Calculated properties

| compound | system | theory | remark | result |
|---|---|---|---|---|
| non-crystalline SiO₂ carrying 4.1 Si-CH₃ terminations per nm² of surface | C atom (in a molecule with no bond to the surface; bonded to 2 H and 2 C) of intact adsorbed Si(nPr)(OMe)3, adsorbed at a surface density of 0.69 × 10¹⁴ per cm² | r²SCAN on r²SCAN+rVV10 geometries | one small patch, and a learned potential made the glass | initial-state Bader charge of C (no core hole) 0.05 e; Bader charge on core-ionised C, counting the hole's positive charge -1.09 e; Bader electron gain ΔN of the adsorbate in response to core ionization (overestimates the transferred charge) 0.04 |
| bare Ru(0001) | C atom (in C6H18N3Si; bonded to 3 H and N; C-N 1.45 Å) of reacted SiH(NMe2)3 (split into C6H18N3Si (on Ru) and H (on Ru)), coverage 0.99 per nm² | r²SCAN on r²SCAN+rVV10 geometries | other products may be lower | initial-state Bader charge of C (no core hole) 0.34 e |